First-principles data

1. AlInPAs (I2₁2₁2₁): r2SCAN (remark: doubtful: it includes the strain energy of another functional's geometry) mixing energy relative to In₂PAs and Al₂PAs in the P4̄m2 structure 0.375 meV/atom